Within DFT (PBEsol), SnTi6Zn (P-6m2, No. 187) (biaxial ε_∥ = -1%, (11-20) plane) is found to have an a of 5.689 Å, a length of lattice vector c of 4.624 Å, a density of 5.979 g/cm3, a mean distance to the closest neighbouring atom of 2.833 Å, a minimum first-shell coordination distance d_min of Ti of 2.831 Å and a d_max from Ti to its first coordination shell of 2.929 Å.

AsIMgZn (P3m1, No. 156) was studied in PET-MAD-S 1.6+D3(BJ) (machine-learned potential) (remark: without LO-TO splitting), where its highest-frequency Γ mode without LO–TO splitting equals 365 1/cm.

Within DFT (PBE), Ga5N6Y (Cm, No. 8) is found to have a theoretical E_gap of 1.66 eV.

Within r2SCAN meta-GGA, BiPd (Cmc21) is found to have a density of states within about 0.4 eV of the Fermi energy of 0.440 states/eV per atom.

Within EAM (force field), ordered W0.5Mo0.5Al5 (P312, No. 149) (under 8 GPa pressure) is found to have an average volume per atom of 15.5 Å³ per atom.

ordered CsCl0.5Br0.5 (C2/m, No. 12) was studied in DFT (PBEsol), where its theoretical smallest direct gap equals 4.497 eV.

Within PET-MAD-S 1.6 (machine-learned potential), K2PtSi2 (P-3m1, No. 164) (remark: without LO-TO splitting) is found to have a highest-frequency Γ mode without LO–TO splitting of 664 1/cm.

Within SevenNet-l3i5 (machine-learned potential), CoGe8Ni3 (P4/mmm, No. 123) is found to have a wavenumber of the lowest-lying optical phonon at the Brillouin zone centre (negative if imaginary) of 41.45 1/cm.

Nb4S3Se4Te (P3m1, No. 156) was studied in rev-vdW-DF2, where its density of states within about 0.4 eV of the Fermi energy equals 0.783 states/eV per atom.

Within DFT (PBE), Mo2Si6V (Fmmm, No. 69) is found to have an average volume per atom of 13.4 Å³ per atom.

Within DFT (PBEsol), Ge2O8SiSn (Cmmm, No. 65) is found to have a wavenumber of the lowest-lying optical phonon at the Brillouin zone centre (negative if imaginary) of 147.8 1/cm, a direction-averaged optical dielectric constant of 4.239 and a directionally averaged long-wavelength refractive index of 2.059.

Within revPBE, Ru2Co2Zn2SiGe (P-4m2) (+2.25% shear strain between [100] and [001]) (remark: doubtful) is found to have a density of states within about 0.2 eV of the Fermi energy of 0.384 states/eV per atom.